Calculated properties

At the r2SCAN ΔSCF level, an In atom (with a share of the trapped electrons; neighbours O at 2.13, 2.22 and 2.32 Å; nearest metal Zn at 2.65 Å; 1.7 Å from the defect) at an O vacancy (charge 0; the missing O was bonded to 1 In and 2 Zn; nearest metals In at 1.7 Å, Zn at 1.7 Å, Zn at 2.9 Å, Ga at 3.1 Å and Ga at 3.3 Å) in amorphous InGaZnO4 of low density (5.24 g/cm³) (remark: not checked against measurements; a learned potential made the glass) shows a core-level In 3d binding-energy shift (relative to its element's mean in the defect-free film) of -0.19 eV.